DFT results

rev-vdW-DF2 run on AlH2(Me-amd) adsorbed on Al/Rh-terminated RhAl(110), Me-amd: N,N'-dimethylacetamidinate finished: d(Al_ads–Rh_surf), shortest = 2.47 angstrom, minimum Al-Al bond length between adsorbate and surface = 2.98 angstrom, d(H_ads–Rh_surf), shortest = 1.65 angstrom, adsorbate Al–N bond length = 1.92 angstrom, longest C-N bond length in the adsorbate = 1.45 angstrom, adsorbate Al–C bond length = 2.34 angstrom
rev-vdW-DF2 run on Rh(211) with adsorbed AlF₃ finished: d(Al_ads–Rh_surf), shortest = 2.53 angstrom, d(F_ads–Rh_surf), shortest = 2.30 angstrom, longest Al-F bond length in the adsorbate = 1.73 angstrom